Relaxed structures from a DFT study of Ba on In's site in InAl3P4 (P-43m)

They can include metastable forms and reference structures, such as a clean host or a free molecule. Learned potentials proposed many of the starting structures, and made any amorphous part.

A periodic cell (Al18BaIn5P24, charge -1), relaxed in r2SCAN with forces of up to 0.12 eV/Å left:
48
Lattice="-5.5794 -5.5794 5.5794 -5.5794 5.5794 5.5794 -5.5794 0 -11.1589" pbc="T T T"
P -7.003 1.406 -7.079
Ba -11.156 -5.454 -5.57
In -5.542 0.001 -5.637
Al -8.337 2.728 -5.618
Al -8.308 -2.739 -5.545
P -6.965 -1.393 -4.125
P -9.701 1.447 -4.129
P -12.784 3.898 -3.95
P -9.435 -3.872 -3.858
Al -2.84 0.016 -2.856
Al -5.571 -2.779 -2.781
Al -13.913 -0.057 -2.809
Al -8.364 0.006 -2.796
Al -11.126 -2.736 -2.742
Al -11.182 2.722 -2.749
P -4.093 -1.472 -1.466
P -7.034 1.472 -1.479
P -9.685 4.096 -1.476
P -6.995 -4.106 -1.402
P -9.704 -1.387 -1.404
P -12.627 1.402 -1.4
In -5.564 0.007 -0.08
Al -8.365 -2.761 -0.003
Al -8.368 2.781 -0.004
In -11.167 0.004 0.064
P -9.738 -4.105 1.394
P -7.026 -1.381 1.393
P -4.105 1.401 1.389
P -12.641 -1.469 1.453
P -9.703 1.469 1.469
P -7.045 4.099 1.462
Al -5.61 -2.739 2.731
Al -5.552 2.724 2.738
Al -11.167 -2.78 2.768
Al -2.821 -0.058 2.799
Al -13.893 0.018 2.844
Al -8.37 0.006 2.786
P -7.29 -3.885 3.854
P -3.959 3.908 3.944
P -9.765 -1.401 4.111
P -7.032 1.445 4.118
P -4.149 -1.478 4.151
Al -8.422 -2.742 5.533
In -11.184 -0.001 5.621
In -5.574 -0.001 5.572
Al -8.401 2.724 5.605
P -7.003 -1.475 6.994
P -9.733 1.405 7.069

A periodic cell (Al18BaIn5P24, charge +3, atomic moments summing to 1 μB), relaxed in r2SCAN with forces of up to 0.17 eV/Å left:
48
Lattice="-5.5794 -5.5794 5.5794 -5.5794 5.5794 5.5794 -5.5794 0 -11.1589" pbc="T T T"
Al -8.441 -0.062 -8.144
P -6.949 1.415 -7.077
In -5.546 -0.038 -5.599
Al -8.204 2.746 -5.581
Al -8.461 -2.725 -5.507
P -9.762 -4.192 -4.248
P -9.572 1.414 -4.187
P -12.637 -1.451 -4.097
P -6.975 -1.471 -4.14
P -12.891 3.42 -3.395
Al -11.105 -2.827 -2.872
Al -2.865 -0.02 -2.882
Al -5.535 -2.764 -2.774
Al -8.258 -0.005 -2.821
Al -10.724 2.754 -2.71
P -12.795 1.828 -1.775
P -15.02 -1.656 -1.642
P -9.673 -1.437 -1.565
P -7.038 -4.059 -1.498
P -6.987 1.496 -1.497
P -4.047 -1.459 -1.383
P -9.521 4.211 -1.411
In -5.576 0.025 -0.052
Al -8.366 -2.75 -0.037
In -10.975 -0.052 0.019
Al -8.28 2.79 0.008
P -9.715 -4.087 1.396
P -12.59 -1.366 1.401
P -7.07 -1.366 1.402
P -9.677 1.52 1.434
P -4.044 1.347 1.463
P -7 4.099 1.497
Al -11.13 -2.74 2.745
Al -5.616 -2.668 2.732
Al -13.938 0.112 2.71
Al -5.544 2.697 2.742
Al -8.37 0.048 2.786
P -7.328 -3.823 3.87
P -9.729 -1.393 4.105
P -4.278 -1.437 4.243
P -7.046 1.502 4.169
In -11.304 -0.035 5.5
Ba -6.21 5.103 5.542
Al -8.464 -2.696 5.631
In -5.657 0.065 5.653
Al -8.531 2.575 5.674
P -9.93 1.359 7.048
Al -8.415 0.058 8.272

A periodic cell (Al18BaIn5P24, atomic moments summing to 0.5 μB), relaxed in r2SCAN with forces of up to 0.21 eV/Å left:
48
Lattice="-5.5794 -5.5794 5.5794 -5.5794 5.5794 5.5794 -5.5794 0 -11.1589" pbc="T T T"
P -7.009 1.381 -7.059
Al -8.308 -2.653 -5.562
In -5.515 0.018 -5.583
Al -8.342 2.674 -5.61
P -6.989 -1.364 -4.101
P -9.754 1.462 -4.128
P -9.385 -3.707 -3.715
Al -5.596 -2.775 -2.777
Al -8.414 0.027 -2.782
Al -2.807 0.023 -2.791
Al -11.262 2.773 -2.79
Al -5.638 2.8 -2.8
Al -11.226 -2.687 -2.7
P -4.126 -1.471 -1.481
P -7.07 1.461 -1.462
P -9.736 4.1 -1.479
P -6.998 -4.1 -1.373
P -9.741 -1.378 -1.384
P -12.696 1.424 -1.416
In -5.605 -0.042 -0.067
Al -8.393 -2.758 0.024
Ba -16.12 0.024 0.027
Al -8.406 2.785 -0.011
In -11.2 0.041 0.055
P -12.701 -1.438 1.438
P -7.06 -1.42 1.445
P -4.156 1.388 1.37
P -7.082 4.123 1.431
P -9.724 -4.086 1.464
P -9.735 1.476 1.471
Al -2.811 -0.042 2.734
Al -5.668 2.678 2.67
Al -5.645 -2.788 2.78
Al -8.411 -0.003 2.786
Al -13.899 0.021 2.912
P -3.876 3.735 3.741
P -7.094 -4.098 4.075
P -9.751 -1.455 4.102
P -4.137 -1.467 4.105
P -7.077 1.437 4.114
Al -8.402 -2.816 5.525
In -5.567 0.008 5.524
In -11.146 -0.025 5.615
Al -8.401 2.778 5.585
P -7.008 -1.467 6.949
P -7.104 4.061 7.038
P -9.73 1.443 7.051
Al -8.329 -0.033 8.261

A periodic cell (Al18BaIn5P24, charge +2, atomic moments summing to 0.5 μB), relaxed in r2SCAN with forces of up to 0.20 eV/Å left:
48
Lattice="-5.5794 -5.5794 5.5794 -5.5794 5.5794 5.5794 -5.5794 0 -11.1589" pbc="T T T"
Al -8.461 -0.085 -8.13
P -6.969 1.418 -7.094
P -9.707 4.114 -6.984
Al -8.3 2.799 -5.678
In -5.55 -0.029 -5.633
Al -8.424 -2.735 -5.528
P -9.706 -4.138 -4.198
P -9.544 1.387 -4.21
P -6.945 -1.479 -4.15
P -12.882 3.369 -3.392
Al -11.105 -2.804 -2.862
Al -2.841 -0.049 -2.905
Al -8.247 -0.021 -2.838
Al -10.715 2.722 -2.745
P -12.797 1.767 -1.789
P -9.666 -1.429 -1.555
P -7.022 -4.066 -1.512
P -6.973 1.48 -1.512
P -4.022 -1.471 -1.381
P -9.523 4.19 -1.429
Al -8.354 -2.759 -0.051
In -5.543 0.038 -0.051
In -10.989 -0.037 0.01
Al -8.265 2.784 -0.009
Ba -0.794 -0.204 0.211
P -9.704 -4.105 1.377
P -12.596 -1.394 1.36
P -7.041 -1.382 1.379
P -9.655 1.506 1.425
P -4.034 1.362 1.471
P -6.981 4.075 1.479
Al -11.133 -2.751 2.713
Al -5.58 -2.698 2.702
Al -13.914 0.086 2.701
Al -8.344 0.026 2.773
Al -11.085 2.808 2.8
Al -5.473 2.769 2.817
P -7.351 -3.798 3.8
P -9.743 -1.393 4.079
P -7.019 1.472 4.133
P -4.283 -1.461 4.246
In -11.294 -0.028 5.506
Al -8.469 -2.679 5.607
In -5.669 0.045 5.667
Al -8.469 2.545 5.656
P -9.883 1.334 7.035
P -7.075 -1.454 7.067
Al -8.494 -0.063 8.347

A periodic cell (Al18BaIn5P24, charge +2, atomic moments summing to 0.5 μB), relaxed in r2SCAN with forces of up to 0.12 eV/Å left:
48
Lattice="-5.5794 -5.5794 5.5794 -5.5794 5.5794 5.5794 -5.5794 0 -11.1589" pbc="T T T"
P -9.769 -1.503 -6.963
P -7.217 1.388 -6.947
In -5.516 0.072 -5.673
Al -8.549 2.795 -5.559
Al -8.264 -2.592 -5.485
Ba -10.983 -4.898 -5.425
P -6.857 -1.359 -4.129
P -9.792 1.437 -4.067
P -9.456 -3.402 -3.351
Al -2.879 -0.084 -2.896
Al -8.301 0.042 -2.89
Al -11.261 2.808 -2.786
Al -11.597 -2.697 -2.645
P -9.489 -1.768 -1.768
P -4.095 -1.502 -1.471
P -7.041 1.456 -1.503
P -9.718 4.119 -1.497
P -12.718 1.449 -1.406
In -5.56 -0.001 -0.097
Al -8.366 2.785 -0.063
Al -8.254 -2.848 0.024
In -11.306 0.038 0.07
P -9.716 -4.07 1.409
P -7.025 -1.394 1.404
P -9.659 1.393 1.374
P -7.059 4.078 1.427
P -1.484 -1.452 1.46
P -12.738 -1.444 1.457
P -4.183 1.397 1.458
Al -5.583 -2.731 2.695
Al -11.208 -2.768 2.751
Al -2.86 -0.097 2.776
Al -8.361 -0.01 2.787
Al -11.086 2.756 2.763
Al -5.621 2.757 2.801
Al -13.877 0.061 2.979
P -7.389 -3.874 3.806
P -9.752 -1.444 4.073
P -7.075 1.437 4.13
P -4.216 4.083 4.115
P -12.452 1.44 4.195
Al -8.544 -2.767 5.603
In -5.621 0.016 5.587
Al -8.345 2.788 5.616
In -11.108 -0.055 5.657
P -7.162 -1.407 6.979
P -9.713 1.452 7.057
Al -8.487 -0.043 8.413

A periodic cell (Al18BaIn5P24, charge +1), relaxed in r2SCAN with forces of up to 0.10 eV/Å left:
48
Lattice="-5.5794 -5.5794 5.5794 -5.5794 5.5794 5.5794 -5.5794 0 -11.1589" pbc="T T T"
Al -8.21 -0.015 -8.389
P -9.635 -1.391 -7.099
P -6.847 1.417 -7.089
Al -8.254 2.606 -5.689
Al -8.333 -2.68 -5.563
In -5.457 0.024 -5.567
P -12.441 -1.392 -4.278
P -9.705 1.535 -4.163
P -6.988 -1.339 -4.136
P -9.579 -3.894 -4.007
Al -11.077 -2.672 -2.787
Al -8.371 0.074 -2.814
Al -2.828 0.165 -2.759
Al -11.255 2.824 -2.839
Al -5.616 -2.679 -2.744
P -12.695 1.429 -1.484
P -7.071 1.578 -1.468
P -9.736 4.145 -1.539
P -7.037 -4.054 -1.423
P -9.695 -1.315 -1.423
P -4.12 -1.328 -1.399
Ba -16.079 -0.221 -0.388
Al -8.367 -2.684 -0.006
In -11.187 0.087 0.013
In -5.701 0.071 -0.038
Al -8.477 2.855 -0.039
P -9.714 -4 1.444
P -12.726 -1.393 1.352
P -7.205 4.251 1.388
P -7.043 -1.346 1.5
P -9.764 1.553 1.482
P -3.904 1.784 1.702
Al -11.228 -2.699 2.723
Al -6.005 2.767 2.682
Al -5.604 -2.718 2.814
Al -8.483 0.042 2.791
Al -13.962 0.107 2.794
P -3.852 3.377 3.304
P -7.043 -4.038 4.111
P -9.787 -1.412 4.113
P -7.181 1.451 4.163
Al -8.287 -2.662 5.479
In -5.472 0.103 5.45
In -11.194 0.051 5.581
Al -8.423 2.858 5.647
P -7.018 4.155 6.953
P -9.759 1.469 7.054
Al -8.244 -0.01 8.095

A periodic cell (Al18BaIn5P24, charge +1, atomic moments summing to 1 μB), relaxed in r2SCAN with forces of up to 0.19 eV/Å left:
48
Lattice="-5.5794 -5.5794 5.5794 -5.5794 5.5794 5.5794 -5.5794 0 -11.1589" pbc="T T T"
P -7.015 1.435 -7.071
Al -8.268 -2.661 -5.581
In -5.531 0.031 -5.638
Al -8.326 2.74 -5.579
P -6.977 -1.351 -4.122
P -9.719 1.482 -4.141
P -9.41 -3.802 -3.809
Al -2.873 -0.014 -2.889
Al -5.576 -2.752 -2.802
Al -8.38 0.054 -2.809
Al -11.195 2.829 -2.83
Al -11.19 -2.696 -2.73
P -4.109 -1.45 -1.477
P -12.64 1.473 -1.467
P -7.049 1.509 -1.491
P -9.699 4.122 -1.482
P -7.014 -4.065 -1.434
P -9.711 -1.364 -1.441
In -5.576 0.039 -0.11
Al -8.381 -2.73 -0.024
In -11.167 0.067 0.007
Al -8.373 2.812 -0.017
P -9.735 -4.058 1.401
P -12.633 -1.414 1.415
P -7.055 -1.348 1.381
P -4.126 1.428 1.388
P -9.712 1.506 1.444
P -7.032 4.153 1.425
Al -5.583 -2.657 2.664
Al -2.76 -0.02 2.723
Al -5.617 2.732 2.701
Al -11.187 -2.743 2.755
Al -8.39 0.052 2.771
Al -13.888 -0.009 2.853
P -7.369 -3.797 3.785
P -3.866 3.839 3.823
P -9.763 -1.376 4.083
P -4.112 -1.449 4.093
P -7.048 1.476 4.104
Ba -5.25 -5.194 5.228
In -5.535 0.052 5.504
Al -8.468 -2.694 5.569
In -11.166 0.056 5.585
Al -8.339 2.83 5.59
P -6.969 -1.446 6.931
P -9.701 1.476 7.04
P -7 4.159 6.979
Al -8.279 -0.003 8.262

A periodic cell (Al18BaIn5P24, atomic moments summing to 0.5 μB), relaxed in r2SCAN with forces of up to 0.17 eV/Å left:
48
Lattice="-5.5794 -5.5794 5.5794 -5.5794 5.5794 5.5794 -5.5794 0 -11.1589" pbc="T T T"
P -7.015 1.414 -7.107
Al -8.314 -2.764 -5.575
In -5.555 0.007 -5.631
Al -8.374 2.762 -5.648
P -9.695 1.422 -4.158
P -6.971 -1.421 -4.15
P -9.513 -3.953 -4.004
Al -2.804 0.004 -2.866
Al -11.112 -2.744 -2.784
Al -8.35 -0.014 -2.819
Al -5.578 2.773 -2.836
Al -11.118 2.637 -2.705
P -7.001 -4.122 -1.454
P -4.095 -1.457 -1.473
P -7.031 1.456 -1.501
P -9.698 4.116 -1.504
P -9.69 -1.419 -1.444
P -12.63 1.368 -1.404
In -5.581 0.006 -0.063
Al -8.35 -2.782 -0.032
Al -8.375 2.767 -0.041
In -11.152 -0.043 0.053
Ba -0.402 -0.034 0.391
P -9.706 -4.119 1.386
P -12.638 -1.498 1.435
P -7.023 -1.417 1.39
P -4.097 1.416 1.396
P -9.701 1.456 1.439
P -7.055 4.075 1.431
Al -5.601 -2.772 2.721
Al -13.901 0.016 2.779
Al -8.367 -0.008 2.752
Al -11.14 2.79 2.773
Al -5.551 2.763 2.758
Al -2.928 -0.029 2.886
P -7.177 -3.972 3.907
P -9.744 -1.431 4.075
P -7.028 1.425 4.099
P -4.134 4.054 4.098
P -4.201 -1.498 4.183
Al -8.404 -2.756 5.497
Al -8.477 2.638 5.529
In -11.207 -0.049 5.564
In -5.639 -0.019 5.615
P -7.064 -1.496 7.03
P -9.768 1.358 7.043
P -7.47 3.611 7.455
Al -8.407 -0.071 8.393

A periodic cell (Al18BaIn5P24, charge -1), relaxed in r2SCAN with forces of up to 0.18 eV/Å left:
48
Lattice="-5.5794 -5.5794 5.5794 -5.5794 5.5794 5.5794 -5.5794 0 -11.1589" pbc="T T T"
P -7.058 1.425 -7.079
In -5.582 0.033 -5.633
Al -8.391 2.746 -5.607
Ba -11.177 -5.294 -5.47
Al -8.325 -2.722 -5.535
P -6.986 -1.375 -4.121
P -9.737 1.444 -4.117
P -9.385 -3.792 -3.765
Al -2.878 0.006 -2.85
Al -5.612 -2.771 -2.761
Al -8.395 0.007 -2.786
Al -11.218 2.732 -2.752
Al -5.623 2.803 -2.806
Al -11.157 -2.715 -2.71
P -7.07 1.478 -1.469
P -9.732 4.103 -1.464
P -7.023 -4.112 -1.38
P -4.137 -1.462 -1.449
P -9.743 -1.364 -1.378
P -12.664 1.414 -1.395
In -5.596 0.029 -0.058
Al -8.397 -2.755 0.005
Al -8.406 2.787 0.003
In -11.205 0.031 0.084
P -9.767 -4.097 1.402
P -7.058 -1.373 1.4
P -4.137 1.424 1.414
P -12.674 -1.462 1.459
P -9.737 1.485 1.489
P -7.082 4.101 1.466
Al -5.647 -2.737 2.732
Al -2.858 -0.066 2.802
Al -8.406 0.008 2.795
Al -5.597 2.74 2.764
Al -13.919 0.009 2.867
P -7.338 -3.882 3.841
P -4.063 3.966 4.015
P -9.806 -1.393 4.119
P -7.07 1.442 4.13
P -4.188 -1.481 4.164
Al -8.464 -2.738 5.53
In -11.207 0.011 5.646
In -5.617 0 5.59
Al -8.431 2.734 5.607
P -7.048 -1.483 7.013
P -9.75 1.418 7.085
P -7.213 3.925 7.181
Al -8.383 -0.061 8.378

A periodic cell (Al18BaIn5P24, charge +1), relaxed in r2SCAN with forces of up to 0.19 eV/Å left:
48
Lattice="-5.5794 -5.5794 5.5794 -5.5794 5.5794 5.5794 -5.5794 0 -11.1589" pbc="T T T"
P -7.026 1.377 -7.051
Al -8.305 -2.63 -5.579
In -5.511 0.02 -5.566
Al -8.352 2.649 -5.592
P -7.004 -1.368 -4.091
P -9.771 1.455 -4.118
P -9.417 -3.699 -3.707
Al -5.591 -2.768 -2.773
Al -8.412 0.038 -2.775
Al -2.787 0.032 -2.766
Al -11.28 2.79 -2.804
Al -5.638 2.796 -2.8
Al -11.272 -2.679 -2.686
P -4.124 -1.459 -1.474
P -7.075 1.473 -1.456
P -9.755 4.102 -1.478
P -7.003 -4.09 -1.379
P -9.73 -1.4 -1.398
P -12.709 1.423 -1.424
In -5.614 -0.034 -0.057
Al -8.387 -2.76 0.04
Ba -15.934 0.003 0.037
In -11.203 0.037 0.044
Al -8.418 2.788 -0.012
P -12.713 -1.436 1.43
P -4.141 1.409 1.388
P -7.097 4.138 1.419
P -9.716 -4.088 1.477
P -7.056 -1.422 1.456
P -9.741 1.472 1.467
Al -2.801 -0.052 2.72
Al -5.729 2.667 2.65
Al -5.655 -2.802 2.793
Al -8.42 -0.01 2.784
Al -13.895 0.006 2.936
P -3.908 3.721 3.716
P -7.027 -4.151 4.129
P -9.747 -1.467 4.097
P -4.142 -1.463 4.097
P -7.094 1.428 4.117
Al -8.386 -2.836 5.505
In -5.573 0.013 5.517
In -11.14 -0.036 5.604
Al -8.39 2.799 5.585
P -7.022 -1.472 6.946
P -9.74 1.459 7.034
P -7.06 4.108 6.992
Al -8.337 -0.009 8.227

A periodic cell (Al18BaIn5P24, atomic moments summing to 0.5 μB), relaxed in r2SCAN with forces of up to 0.12 eV/Å left:
48
Lattice="-5.5794 -5.5794 5.5794 -5.5794 5.5794 5.5794 -5.5794 0 -11.1589" pbc="T T T"
P -7.056 1.404 -7.084
In -5.555 0.019 -5.651
Al -8.245 -2.704 -5.583
Al -8.405 2.748 -5.633
Ba -11.009 -5.079 -5.451
P -6.955 -1.394 -4.114
P -9.715 1.425 -4.138
P -9.247 -3.733 -3.652
Al -2.858 -0.052 -2.882
Al -8.367 0.012 -2.804
Al -11.205 2.741 -2.811
Al -5.593 2.777 -2.825
Al -11.18 -2.703 -2.674
P -4.112 -1.484 -1.463
P -7.038 1.46 -1.485
P -9.72 4.073 -1.473
P -6.987 -4.119 -1.393
P -9.692 -1.389 -1.399
P -12.637 1.397 -1.44
In -5.572 0.001 -0.068
Al -8.363 -2.779 0.011
Al -8.378 2.758 -0.016
In -11.178 0.015 0.057
P -9.739 -4.124 1.389
P -12.646 -1.488 1.429
P -7.029 -1.407 1.403
P -4.128 1.406 1.415
P -7.051 4.078 1.43
P -9.707 1.454 1.466
Al -5.614 -2.785 2.707
Al -2.82 -0.093 2.754
Al -8.378 -0.017 2.782
Al -5.584 2.733 2.76
Al -11.143 2.784 2.806
Al -13.849 -0.073 2.9
P -7.292 -3.977 3.838
P -4.106 4.008 4.039
P -4.155 -1.519 4.139
P -9.764 -1.432 4.097
P -7.045 1.416 4.108
Al -8.444 -2.794 5.515
In -11.155 -0.021 5.628
In -5.585 -0.018 5.56
Al -8.369 2.742 5.58
P -7.016 -1.519 6.98
P -9.695 1.41 7.05
P -7.097 4.014 7.06
Al -8.372 -0.099 8.355

A periodic cell (Al36BaIn11P48, charge -1), relaxed in r2SCAN:
96
Lattice="5.5794 11.1589 5.5794 5.5794 5.5794 -11.1589 -5.5794 11.1589 -5.5794" pbc="T T T"
P 1.454 15.268 -12.621
In 0.004 11.16 -11.163
Al 2.786 13.932 -11.163
In -0.006 16.724 -11.166
Al 2.791 19.527 -11.155
Ba 5.597 5.618 -11.137
P 4.128 9.681 -9.712
P 1.463 12.598 -9.702
P -1.456 15.258 -9.705
P 4.13 15.257 -9.711
P 1.46 18.176 -9.708
P 4.123 20.863 -9.703
Al 2.792 11.131 -8.376
Al -0.002 13.917 -8.372
Al 5.582 13.925 -8.368
Al 2.796 16.711 -8.383
Al -0.004 19.505 -8.375
Al 5.579 19.519 -8.38
Al 2.776 22.295 -8.355
Al 5.608 8.409 -8.32
Al 5.548 25.056 -8.332
P 4.122 7.016 -7.055
P 1.464 15.249 -7.059
P 4.127 18.173 -7.055
P 1.457 9.678 -7.038
P 7.027 9.749 -6.979
P -1.472 12.597 -7.038
P 4.113 12.597 -7.043
P 7.035 15.262 -7.038
P 1.445 20.834 -7.031
P 7 20.89 -7.049
P 4.103 23.733 -7
In -0.003 5.583 -5.579
Al 2.789 8.336 -5.585
In -0.004 11.145 -5.588
Al 2.786 13.925 -5.584
Al 8.323 13.892 -5.552
Al -2.739 13.987 -5.553
In 0.038 16.735 -5.623
In 5.587 16.727 -5.584
Al 2.81 19.512 -5.591
Al 8.329 19.554 -5.614
Al 2.774 25.078 -5.568
In 5.537 11.155 -5.543
P 1.482 18.153 -4.171
P 4.173 20.839 -4.163
P 1.458 7.02 -4.118
P -1.46 9.691 -4.13
P 4.101 9.669 -4.118
P 1.453 12.596 -4.121
P 6.99 12.572 -4.097
P -1.398 15.328 -4.134
P 4.13 15.256 -4.138
P 7.058 18.17 -4.131
P -3.874 12.856 -3.875
P 9.508 15.067 -3.939
Al 2.785 5.552 -2.791
Al -0.005 8.353 -2.796
Al 2.778 11.132 -2.785
Al 0.004 13.945 -2.79
Al 5.569 13.932 -2.772
Al -2.78 16.727 -2.783
Al 2.803 16.716 -2.807
Al 8.33 16.678 -2.753
Al 0.028 19.474 -2.836
Al 5.593 19.5 -2.808
Al 2.828 22.258 -2.827
Al -2.745 11.169 -2.748
P 1.637 20.652 -1.648
P 1.451 4.101 -1.454
P -1.465 7.022 -1.465
P 4.118 7.016 -1.469
P 1.449 9.677 -1.454
P 4.105 12.595 -1.453
P 1.457 15.284 -1.46
P -1.458 18.197 -1.459
P 4.158 18.156 -1.482
P -1.423 12.613 -1.422
P 6.997 15.258 -1.408
In -0.004 5.566 -0.007
Al 2.792 8.347 -0.001
In 0 11.137 -0.002
In 5.577 11.148 0.004
Al 2.78 13.943 -0.003
In -0.001 16.741 -0.002
Al 2.828 19.478 -0.034
P 1.426 12.602 1.422
P 4.113 15.312 1.418
P 1.458 7.014 1.455
P 4.122 9.683 1.453
P 7.032 12.59 1.477
P 1.456 18.199 1.453
Al 2.751 11.159 2.749
Al 5.548 13.975 2.747
Al 2.779 16.727 2.777
P 3.897 12.818 3.893

A periodic cell (Al36BaIn11P48, charge +1), relaxed in r2SCAN:
96
Lattice="5.5794 11.1589 5.5794 5.5794 5.5794 -11.1589 -5.5794 11.1589 -5.5794" pbc="T T T"
P 1.561 18.374 -15.154
P 1.469 15.284 -12.654
P 4.013 23.71 -12.586
In 0.162 11.222 -11.251
Al 2.801 13.972 -11.182
In 0.013 16.732 -11.191
Al 2.786 19.526 -11.18
P 4.121 9.714 -9.728
P 1.489 12.665 -9.681
P -1.446 15.283 -9.716
P 4.134 15.286 -9.719
P 1.464 18.184 -9.72
P 4.131 20.852 -9.727
Al 0.134 8.336 -8.411
Al 5.557 8.397 -8.356
Al 8.282 11.122 -8.373
Al 2.814 11.166 -8.386
Al -0.033 13.942 -8.364
Al 5.58 13.952 -8.377
Al 2.797 16.733 -8.399
Al 0.032 19.54 -8.4
Al 5.602 19.538 -8.396
Al 2.816 22.315 -8.387
Al 5.554 25.123 -8.403
Al 8.358 16.795 -8.342
P -1.526 12.536 -7.073
P 7.047 15.272 -7.054
P 4.154 18.167 -7.077
P 7.101 20.849 -7.092
P 4.166 23.747 -7.051
P 4.118 7.024 -7.049
P 1.497 9.707 -7.043
P 6.987 9.711 -6.999
P 4.125 12.625 -7.045
P 1.463 15.31 -7.002
P 1.484 20.858 -7.048
Al 2.927 19.59 -5.667
Al 2.816 8.359 -5.586
In 0.005 11.142 -5.618
In 5.568 11.186 -5.558
Al 2.798 13.929 -5.578
Al -2.778 13.976 -5.57
In -0.089 16.732 -5.619
In 5.618 16.736 -5.595
Al 8.431 19.502 -5.627
Al 2.832 25.067 -5.593
In 0.154 5.493 -5.535
Al 8.339 13.972 -5.527
P 4.356 20.843 -4.265
P -1.54 9.691 -4.248
P 4.162 15.256 -4.159
P 7.114 18.161 -4.163
P 1.489 7.056 -4.102
P 4.13 9.7 -4.126
P 1.449 12.597 -4.146
P 7.03 12.602 -4.105
P -1.422 15.311 -4.09
P 9.705 15.27 -4.143
P 1.732 18.458 -3.866
Al 2.936 22.227 -3.062
Al -0.061 8.369 -2.855
Al -0.371 19.416 -2.929
Al 2.805 5.572 -2.791
Al 2.78 11.141 -2.808
Al -2.783 11.205 -2.797
Al 0.031 13.931 -2.788
Al 5.597 13.931 -2.778
Al 8.419 16.692 -2.816
Al 2.924 16.653 -2.734
P 1.784 20.058 -2.279
P 1.471 4.117 -1.475
P -1.475 7.038 -1.493
P 4.127 7.092 -1.466
P 1.383 9.713 -1.519
P -1.428 12.617 -1.456
P 4.113 12.601 -1.478
P 7.096 15.231 -1.469
P 1.484 15.273 -1.463
P 4.353 18.063 -1.493
Ba 0.649 21.949 -0.329
Al 2.692 8.38 -0.061
Al 2.929 19.268 -0.113
In -0.013 5.572 -0.041
In 0.01 11.175 0.006
In 5.587 11.151 -0.039
Al 2.816 13.936 0
In 0.006 16.721 -0.029
P 1.432 7.028 1.428
P 4.008 9.752 1.357
P 1.465 12.624 1.44
P 7.044 12.574 1.442
P 4.172 15.273 1.424
P 1.461 18.195 1.401
Al 2.822 16.724 2.733
Al 5.56 13.92 2.801
P 4.151 12.596 4.117

A periodic cell (Al36BaIn11P48, atomic moments summing to 0.5 μB), relaxed in r2SCAN:
96
Lattice="5.5794 11.1589 5.5794 5.5794 5.5794 -11.1589 -5.5794 11.1589 -5.5794" pbc="T T T"
P 1.763 18.586 -14.887
Al 2.866 16.762 -13.833
P 4.111 12.617 -12.624
P 1.446 15.286 -12.62
P 4.116 23.779 -12.616
In 0.057 11.161 -11.211
Al 2.785 13.948 -11.162
In 0 16.748 -11.158
Al 2.798 19.547 -11.132
P 4.115 9.715 -9.711
P 1.452 12.614 -9.705
P -1.46 15.282 -9.709
P 4.135 15.27 -9.715
P 1.465 18.191 -9.699
P 4.147 20.871 -9.695
Al 0.036 8.353 -8.39
Al 2.786 11.159 -8.373
Al 8.366 11.165 -8.356
Al -0.021 13.929 -8.381
Al 5.587 13.944 -8.366
Al 2.801 16.718 -8.384
Al 0.003 19.526 -8.375
Al 5.603 19.519 -8.378
Al 2.799 22.313 -8.364
Al 5.531 25.112 -8.378
Al 5.529 8.473 -8.264
P 1.463 15.243 -7.071
P 4.138 18.178 -7.062
P 7.066 20.851 -7.058
P 4.102 7.035 -7.028
P 1.453 9.705 -7.034
P 7.03 9.769 -6.959
P -1.502 12.598 -7.026
P 4.122 12.612 -7.043
P 7.046 15.272 -7.04
P 1.462 20.854 -7.042
P 4.131 23.757 -7.024
In 0.037 16.735 -5.653
In 0.044 5.548 -5.573
Al 2.78 8.368 -5.571
Ba -4.938 11.135 -5.558
In 0.005 11.167 -5.583
Al 2.796 13.939 -5.588
Al 8.373 13.961 -5.552
Al -2.722 14.056 -5.555
In 5.599 16.736 -5.589
Al 2.817 19.517 -5.612
Al 8.396 19.503 -5.609
Al 2.796 25.09 -5.579
In 5.562 11.209 -5.524
P 1.493 18.14 -4.196
P 4.207 20.843 -4.198
P 1.445 7.044 -4.114
P -1.492 9.723 -4.146
P 4.119 9.698 -4.122
P 1.463 12.615 -4.123
P 7.044 12.623 -4.096
P -1.382 15.348 -4.112
P 4.142 15.266 -4.143
P 9.669 15.259 -4.105
P 7.063 18.184 -4.132
Al -0.037 19.421 -2.905
Al 2.864 22.284 -2.909
Al 2.78 5.574 -2.795
Al -0.023 8.375 -2.796
Al 2.789 11.149 -2.788
Al 5.587 13.948 -2.779
Al 0.033 13.962 -2.78
Al 2.812 16.712 -2.814
Al 8.378 16.703 -2.801
P 1.762 20.473 -1.846
P 1.447 4.119 -1.454
P 4.118 7.033 -1.476
P 1.443 9.698 -1.466
P 4.123 12.608 -1.461
P 4.2 18.131 -1.488
P -1.386 12.643 -1.39
P 1.482 15.289 -1.448
P 7.048 15.264 -1.446
In -0.002 5.589 -0.002
Al 2.784 8.361 -0.016
In 5.584 11.149 -0.009
In 0.046 11.152 0.039
Al 2.807 13.942 0.005
In 0.007 16.746 -0.011
Al 2.869 19.413 -0.03
P 4.116 9.694 1.433
P 4.141 15.29 1.442
P 1.461 7.034 1.454
P 1.49 12.609 1.466
P 7.032 12.606 1.46
P 1.456 18.206 1.454
Al 2.819 11.166 2.815
Al 5.539 13.931 2.8
Al 2.798 16.73 2.772
P 4.116 12.619 4.112
